First-principles data

r²SCAN predicts that NbVInC [P$\bar{3}$m1] has a volume of 15 A^3/atom.
Ziman's formula (on r²SCAN's electron-phonon coupling, with PBEsol's spin-orbit correction) gives AcHgIn [C2/m] a (1/ρ)(dρ/dT) of the phonon-limited resistivity at 300 K in r2SCAN with any SOC correction of 0.339 % per K.
r²SCAN gives Heusler Fe$_2$TiSi a TD-DFT optical penetration depth δ$_p$ at λ = 30.4 nm of 9.1 nm, a TD-DFT optical penetration depth δ$_p$ at λ = 58.4 nm of 8.9 nm, a R(30.4 nm) from TDDFT of 2.17 % and a R(58.4 nm) from TDDFT of 21.6 %.
AMSET without the carriers' screening of phonons (r²SCAN's bands fitted to HSE06's, with spin-orbit coupling) predicts that Y$_2$WO$_6$ [P2/c] has a relative contribution of polar optical phonons to electron scattering in the pure crystal at 900 K of 97 %, an AMSET n-type PF_best/PF_worst at 900 K and the optimal doping for the best axis of 2.1, an AMSET-calculated best-axis power factor (PF) at 900 K, maximized over electron concentration of 1.1 μW/(cm K²), an electrical conductivity at an electron concentration of 10¹⁹ cm⁻³ and 900 K (AMSET) of 0.00 S/cm and an electron mobility at n = 10¹⁹ cm⁻³ and 900 K (AMSET) of 0.0 cm²/Vs.
r²SCAN predicts that a (001)-oriented surface of HfZr$_2$N$_4$ [Pnma] has a valence band maximum below the vacuum level of 5.3 eV.
r²SCAN predicts that Ba$_4$SrO$_5$ [R$\bar{3}$m] (temperature: 300) has a c-axis lattice thermal conductivity at 300 K from the Boltzmann transport equation with r2SCAN of 2.48 W/mK.
r²SCAN gives Ni$_2$Si$_3$ [P6$_3$/mmc] a volumetric mass density of 5.22 g/cm3, a formation energy with respect to competing phases of 15 meV/atom, an atomization energy per atom of 5.05 eV/atom and a D(E$_F$) of 0.27 per eV per atom.
strained cells' levels (r²SCAN, without spin-orbit coupling) predicts that ScVO$_2$(TeO$_3$)$_2$ [P2$_1$/c] has a CBM deformation potential E$_{def}$ of 0.8 eV.